orthorhombic HfTiO4(010) [No. 18], 5.1 Å film by HSEsol -> conduction band minimum below the vacuum level 3.3 eV
orthorhombic SnSi2Ge3(010) [No. 44], 12.0 Å film, hydrogen-capped by PBEsol -> conduction band minimum below the vacuum level 3.6 eV
trigonal Lu2O3(0001) [No. 164], 11.3 Å film by r2SCAN -> conduction band minimum below the vacuum level 2.3 eV [experiment: Lu2O3 (Ia-3): electron affinity = 2 eV]
ilmenite CoTiO3(0001), 14.0 Å film by r2SCAN -> conduction band minimum below the vacuum level 3.5 eV
trigonal Ga2SeS [No. 156], atomically thin sheet, 1 layer by HSE06@PBE (remark: doubtful) -> conduction band minimum below the vacuum level 3.3 eV
monoclinic Pb3SnI8 [No. 10], atomically thin sheet, 1 layer by PBE+D3(BJ) -> conduction band minimum below the vacuum level 3.8 eV
orthorhombic CdZnF4(010) [No. 65], 14.0 Å film by PBE0@PBE -> conduction band minimum below the vacuum level 4.6 eV
orthorhombic Sb2O3(001) [No. 56], 10.8 Å film by PBEsol -> conduction band minimum below the vacuum level 3.5 eV
rhombohedral GaAlNAs(11-20) [No. 160], 5.3 Å film by LDA -> conduction band minimum below the vacuum level 4.4 eV
V2MoO8, titanium substitutional on vanadium (site 2 of 2) in a sheet, 1 in 6 by PBE (remark: doubtful) -> conduction band minimum below the vacuum level 8.4 eV
rhombohedral In2Ga2AlSb5(11-20) [No. 160], 9.0 Å film by revTPSS -> conduction band minimum below the vacuum level 3.9 eV
monoclinic YSc2AlN4(010) [No. 12], 4.8 Å film by PBEsol -> conduction band minimum below the vacuum level 2.7 eV